Computed values

| Compound | Symmetry | Case | Method | Remark | Result | experimental value |
|---|---|---|---|---|---|---|
| rhombohedral Cl1 Ga1 S1 | R3m | - | rev-vdW-DF2 | - | elastic constant C33 31.71 GPa; elastic constant C44 6.87 GPa; Poisson's ratio νH in the Hill approximation 0.258 | - |
| monoclinic C6H4BCl3N2Se | C2/m | at 3 GPa | PET-OMAD-S+D3(BJ) (machine-learned potential) | without LO-TO splitting | highest Γ-point phonon frequency 3187 cm^-1 | - |
| InGa3Al2N6 | C222 | - | DFT-PBEsol | - | electron effective mass 0.19 m₀ | - |
| rhombohedral H6 Rh1 Y1 | R-3m | -1% [0001] uniaxial strain | DFT-PBEsol | - | mean atomic volume 7.8 Å^3/atom | - |
| tetragonal Cr1 Mg3 | I4/mmm | - | r2SCAN+rVV10 | - | magnetic moment 1.07 Bohr magnetons per atom | - |
| Zr3TiO8 | I-42m | - | GW (G0W0 from r2SCAN) | - | theoretical Eg 5.37 eV | - |
| tetragonal K1 O1 S2 V2 | P4/mmm | +1.6% isotropic strain within the (001) plane | DFT-PBEsol | - | density of states within about 0.4 eV of the Fermi energy 0.372 states/eV per atom; largest atomic spin magnetic moment 1.383 μ_B; ΔE vs. the undeformed cell 7.367 meV per atom; direction-averaged in-plane stress σip (positive for tension) 4.171 GPa | - |
| rhombohedral Mn1 S2 | R-3m | - | rVV10 | - | magnetic moment 0.99 Bohr magnetons per atom | - |
| orthorhombic K2 Pd1 S2 | Cmc2_1 | - | DFT-r2SCAN | - | a-axis length 3.624 angstrom; lattice parameter b 11.58 angstrom; unit-cell edge length c 11.88 angstrom; ρ 3.315 g cm⁻³; mean nearest-neighbor separation 2.701 angstrom | - |
| rhombohedral Na2 O6 Se1 Zr1 | R-3 | same cell size and shape as Na2ZrTeO6 | DFT-PBEsol | doubtful | Debye temperature (elastic) 622.1 K | - |
| LaSiNbO6 | P-31c | - | SevenNet-l3i5 (machine-learned potential) | - | mean atomic volume 12.9 Å^3/atom | - |
| tetragonal Ag2 La1 Pb2 | I4/mmm | - | SG4 | - | formation enthalpy -0.22 eV/atom | - |
| orthorhombic Bi2 U1 | Pnma | - | DFT-r2SCAN | - | density of states within about 0.4 eV of the Fermi energy 0.977 states/eV per atom; electron spin polarization in an energy window around EF 53.57 %; largest atomic spin magnetic moment 2.548 μ_B | Bi2 U1 (P4/nmm): ordered moment 2.1 μB (for U, 80 K) |
| monoclinic Ag3 Al1 S4 | Pc | - | HSE12s | doubtful: it includes the strain energy of another functional's geometry | energy relative to the ordered I-42m structure 4.813 meV per atom | - |
| hexagonal Hg1 Te1 | P6_422 | - | SevenNet-l3i5 (machine-learned potential) | - | formation enthalpy -0.08 eV/atom | Hg1 Te1 (F-43m): formation enthalpy -7.6 kcal/mol (298 K) |
| 1T-Li2NiO2 | - | FM configuration | r2SCAN50 | - | theoretical Eg 9.36 eV | - |
| SnSb2Se2Te2 | Imm2 | - | PET-MAD-S 1.6 (machine-learned potential) | - | softest optical mode frequency at q = 0 (negative if unstable) -108.4 cm^-1 | - |
| tetragonal Mg1 Na1 Sb1 | P4/nmm | +2% [110] uniaxial strain | LAK | - | theoretical Eg 1.44 eV | - |
| tetragonal Ag1 Co2 Ta2 | P4/mbm | - | PBEsol+DMFT | - | maximum dynamically screened moment of a d shell in the paramagnetic state 0.144 μ_B; largest unscreened (instantaneous) d-shell local moment 1.437 μ_B; quasi-particle mass in units of the bare band mass 1.189 | - |
| L12 Ni3Fe | - | under biaxial strain of +4.5% in the (111) plane, other dimensions fixed | DFT-r2SCAN | - | mean nearest-neighbor separation 2.522 angstrom; shortest Ni–neighbor distance in the first coordination shell 2.522 angstrom; longest Ni–neighbour distance in the first coordination sphere 2.596 angstrom | - |
| K6Na6BiAs3 | Cm | - | DFT-r2SCAN | - | As-site bond length averaged over the 11 nearest neighbours 3.380 angstrom | - |
| trigonal Bi1 I6 K1 Mg1 | P312 | - | MACE-MPA-0 (machine-learned potential) | - | GH 3.80 GPa; E_VRH 9.97 GPa; elastic constant C11 20.28 GPa; elastic constant C12 9.58 GPa; elastic constant C13 5.09 GPa; elastic constant C33 8.50 GPa | - |
| triclinic C6H14N4O4S2 | P-1 | - | PBE0-1/3 | - | theoretical Eg 5.12 eV | - |
| trirutile Ta2VO6 | - | -1% isotropic strain within the (100) plane | DFT-PBEsol | not the ground state | theoretical Eg 0.00 eV | - |